Calculated properties

At the ωB97M-V//ωB97X-D3(BJ) level, gaseous SbHCl2 (name: dichlorohydridoantimony) shows a Cl 3p character of the orbital vacated on vertical ionization of 39 %, a Sb 5p character of the orbital vacated on vertical ionization of 32 %, a Sb 5s character of the orbital vacated on vertical ionization of 15 %, a H 1s character of the orbital vacated on vertical ionization of 12 % and an RMS radius of the orbital vacated by vertical ionization of 2.0 Å. At the PBE0-D3(BJ)/SMD//B3LYP-D4 level, Si–O bond cleavage in the silicon oxynitride cluster model Si(NH2)2(OH)-OSiH3 by HF2⁻ in aqueous solution (associative pathway, 3 additional explicit waters, etchant concentration 1 mol/L) (remark: this method missed its lab check; the change with temperature is unreliable; probably overstates the barrier, as another protonated group would leave first) shows a log₁₀(k_TST/s⁻¹) per bond (80 °C, [etchant] = 1 M) of 1.6. At the HSE06 on r2SCAN geometries level, an O atom (bonded to 2 In and 2 Zn at 1.95 to 2.48 Å) in amorphous In-Zn-O with In:Zn = 1:1 (defect-free quenched configuration #3) (remark: such values missed their lab check; a learned potential made the glass) shows an electric quadrupole coupling constant C_Q of the O-17 nucleus of 6.01 MHz. According to PBEsol on r2SCAN+rVV10 geometries, N-for-O substitution at the (100)-plane 180° ferroelectric domain wall in o-phase (Pca2_1) ZrO2 (with the tetragonal pattern reversed and the polar layers in register, charge -1, defect at (0.25, 0.25, 0.25) of the non-polar parent's cell, 4-fold O site, one defect per 51 Å² of wall) (remark: not checked against measurements; uncorrected for its images' field, which can attract the wall) has an E_bind (defect–wall, positive when attractive) of -0.007 eV and a magnitude of the defect energy difference between the two domains of 0.002 eV. According to r2SCAN with a full core hole, an O atom (of a hydroxyl; neighbours Ga at 1.89 Å (which has 4 O), Zn at 2.06 Å (4 O); H at 0.965 Å; 0.97 Å from the defect) at interstitial H (charge +1; as a hydroxyl; nearest metals Ga at 2.4 Å, Zn at 2.6 Å, Zn at 2.7 Å, Zn at 2.8 Å and Ga at 3.2 Å) in non-crystalline In–Ga–Zn oxide with [In]:[Ga]:[Zn] = 1:3:6 (remark: such values missed their lab check; a learned potential made the glass) has a defect-induced shift of the same atom's O K-edge onset of 0.83 eV and an O K-edge XAS spectral centroid relative to that of the same atom in the absence of the defect of 0.68 eV. At the PBE0-D3(BJ)/SMD//B3LYP-D4 level, the cleavage of the Ge–Si bond by aqueous OH⁻ in the GeH(GeH3)2-SiH3 cluster model of SiGe (direct reaction in 1 M etchant without forming an adduct, 3 extra explicit solvent waters) (remark: this method missed its lab check; the change with temperature is unreliable; ωB97M-V's barriers for Ge and SiGe are far above those from measured etch rates) shows a log₁₀(k_TST/s⁻¹) per bond (80 °C, [etchant] = 1 M) of -7.1. At the transition-state theory on optB88-vdW//r2SCAN+rVV10 level, the reaction HexSH → SH* + C6H13* (HexSH = hexanethiol) on clean Cu(111) (0.88 nm² surface unit cell, gas-phase pressure of 10 Pa) (remark: r2SCAN+rVV10 missed its lab check on sticking probabilities; crowded by its periodic images; the product can fall back, so it assumes a further step that takes 1 s; with estimated vibrations) shows a log10 of the site-normalised net rate (s⁻¹) at 150 °C, parallel reactions not considered of -2.6, a log10 of the site-normalised net rate (s⁻¹) at 250 °C, parallel reactions not considered of -4.6, a log10 of the site-normalised net rate (s⁻¹) at 350 °C, parallel reactions not considered of -6.2 and a log10 of the site-normalised net rate (s⁻¹) at 450 °C, parallel reactions not considered of -7.3. According to ωB97X-D3(BJ), gaseous In(O)H (name: hydridooxoindium) has a harmonic vibrational frequency of mode 1 of 4 (ascending order) of 491 1/cm, a harmonic vibrational frequency of mode 2 of 4 (ascending order) of 496 1/cm, a harmonic vibrational frequency of mode 3 of 4 (ascending order) of 853 1/cm and a harmonic vibrational frequency of mode 4 of 4 (ascending order) of 2003 1/cm. At the r2SCAN+rVV10 level, O2 adsorbed on the bare a-InGaZnO4 surface (a = amorphous) (adsorbed without dissociation, 0.86/nm²) (remark: one small patch, and a learned potential made the glass) shows a surface distortion energy of 0.01 eV, an adsorbate distortion energy of 0.00 eV, an interaction energy of adsorbate and substrate frozen in their adsorbed geometries of -0.31 eV, a nonlocal correlation contribution to the adsorption energy (dispersion) of -0.11 eV, a ΔE_ZPE on adsorption of 0.02 eV and a highest-frequency harmonic mode of the adsorbate of 1589 1/cm. At the optB88-vdW//r2SCAN+rVV10 level, the reaction MoCl5 → MoCl4* + Cl* at a full inhibitor layer of CF3COOH (bound by CF3COOH → C2OF3* + O* + ½ H2; 3.4 per nm²), less one molecule per cell, on bare W(110) (1.48 nm² cell) (remark: not checked against measurements; from a constrained structure, not a true saddle) shows an E_TS − E(separated reactants) of -2.55 eV and an increase in TS energy caused by the inhibitor, relative to the uninhibited surface, each at its best site of 3.44 eV. According to rev-vdW-DF2, the reaction CCN* → CN* + C* on Si-terminated MnP-type RhSi(011) (axes b < a < c) (remark: not checked against measurements) has a ΔE_rxn (species adsorbed separately) of 0.69 eV. At the scalar-relativistic ωB97M-V level, an isolated neutral C–Mg atom pair (lowest electronic state found, head-on collision, vs. center-of-mass energy) (remark: not checked against measurements) shows a r_min(E = 1000 eV) of 0.2704 Å and a r_min(E = 3000 eV) of 0.147 Å. At the DD-PBE0 on HSE06 geometries level, an O vacancy in m-zirconium oxide (charge +1, spin 1/2, on the O site with 3 Zr at a mean 2.09 Å, about C1 symmetry, nucleus: Zr with 6 O at 2.04 to 2.26 Å, with the most spin) (remark: hardly checked against measurements for such a metal; the orbital term is left out, and may be large; the isotropic part lacks core polarization) shows a ⁹¹Zr anisotropic hyperfine coupling constant b (A∥ = a + 2b) of -13.4 MHz. According to HSE06+rVV10 on r2SCAN+rVV10 geometries, one Au atom on a free-standing 1H-MoS2 sheet with an O impurity on one S site of the upper surface (landing site when arriving from above, periodic 81-atom sheet) has an ε_HOMO relative to E_vac on the atom's side of -5.32 eV and a LUMO level, with the atom-side vacuum level as zero of -4.46 eV. According to HSE06 ΔSCF on r2SCAN+rVV10 geometries, a C atom (in C7H19HfN2O; bonded to 3 H and N; 3.9 Å above the adsorbate-free surface's top heavy atom) of the adsorbed product of the step O-Hf(NEtMe)3* + MeOH → O-Hf(NEtMe)2(OMe)* + HNEtMe (earlier: Hf(NEtMe)4 binds at O-H and loses NEtMe as HNEtMe) on α-cristobalite SiO2(101) with 4.9 single silanols per nm² (coverage 0.61 per nm²) (remark: not checked against measurements; the product may have lower forms) has a C 1s core-level shift relative to C bonded to 3 H and one N in gas-phase Hf(NEtMe)4 of -0.16 eV. According to r2SCAN-D4//ωB97X-D3(BJ), dissociative electron attachment to gas-phase ZnCl2(AsH3) giving ZnCl(AsH3)⁻ (a weakly bound complex of fragments) + Cl (remark: not checked against measurements) has a thermochemical threshold at 0 K of 2.45 eV. At the transition-state theory on ωB97M-V//PBE0-D3(BJ) level, the gas-phase reaction Ti(OEt)4 + H2S → Ti(OEt)3(SH) + EtOH (remark: not checked against measurements; the saddle lies below the separated products; the barrier from the reactants' complex may be much higher) shows a log10 k_eff (s⁻¹) per molecule at 100 Pa co-reactant pressure and 200 °C of -2.0, a log10 k_eff (s⁻¹) per molecule at 100 Pa co-reactant pressure and 300 °C of -1.4 and a log10 k_eff (s⁻¹) per molecule at 100 Pa co-reactant pressure and 400 °C of -0.9. According to PBEsol on HSE06 geometries, a Si vacancy in β-trisilicon tetranitride (No. 176) (q = -1, S = 1/2, approximately C1 symmetry) has a total spin population on the N atoms of 0.97 electrons and a total spin population on the Si atoms of 0.03 electrons. At the r2SCAN+rVV10//rev-vdW-DF2 level, the Langmuir–Hinshelwood step cyclo[C(CH(CH3)2)CHCHC(CH2)CHCH](a) + O(a) → cyclo[C(C(CH3)2)CHCHC(CH2)CHCH](a) + OH(a) over Ru(0001) (remark: the same calculation in rev-vdW-DF2 missed its lab check) shows an activation barrier from reactants adsorbed at infinite separation of 1.78 eV. At the scalar-relativistic r2SCAN level, an isolated neutral S–Kr atom pair (lowest unrestricted SCF solution located) shows a net unpaired electron count at an internuclear distance of 1.8 Å of 0.00, a net unpaired electron count at an internuclear distance of 2 Å of 0.00, a net unpaired electron count at an internuclear distance of 2.2 Å of 0.00, a net unpaired electron count at an internuclear distance of 2.4 Å of 2, a net unpaired electron count at an internuclear distance of 2.6 Å of 2 and a net unpaired electron count at an internuclear distance of 2.8 Å of 2. According to B2GP-PLYP-D3(BJ)//ωB97X-D3(BJ), the gas-phase dissociative ionization e⁻ + MoO2Cl2(SMe2) → MoOCl2(SMe2) + O⁺ + 2 e⁻ (remark: not checked against measurements; a ground state's spin is unsure) has a thermochemical threshold at 0 K of 19.51 eV. At the PBEsol + Boltzmann transport with a constant mean free path level, ditantalum silicide (Ta2Si) (No. 140) (r2SCAN lattice parameters and atomic positions) (remark: the same calculation in r2SCAN missed its lab check) shows an effective carrier density derived from the magnitude of the averaged Hall coefficient at 295 K of 1.68 ×10²² cm⁻³ and a Hall mobility at 295 K divided by the mean free path in nm of 2.14 cm2/V·s. At the B2GP-PLYP-D3(BJ)//ωB97X-D3(BJ) level, the dissociative attachment of a free electron to HfF2(NH3) (gas phase, products HfF(NH3)⁻ and F) (remark: not checked against measurements; the spin-orbit correction may lower a closed shell slightly too much; a ground state's spin is unsure) shows a thermochemical threshold at 0 K of 6.59 eV. According to r2SCAN meta-GGA, an O atom (bonded to 2 In and 1 Ga; 3.12 Å from the defect) at an O vacancy holding one H (charge -1; as H on metal; the missing O was bonded to 1 In and 2 Ga; nearest metals Ga at 1.8 Å, Ga at 1.8 Å, In at 2.1 Å, Ga at 3.6 Å and Ga at 3.6 Å) in non-crystalline In–Ga–Zn oxide with [In]:[Ga]:[Zn] = 2:3:1 (remark: not checked against measurements; a learned potential made the glass; it may ionize in a larger cell; metals trap two of the electrons, and in HSE06 such forms are almost never as stable as charge +1; without the cell's charged background, about 0.2 eV higher per unit of positive charge; with the core hole its sign may differ) has an initial-state O 1s binding energy relative to the average for oxygen in the defect-free film of -0.21 eV and an initial-state ΔBE(O 1s) vs. the same atom without the defect of -0.05 eV.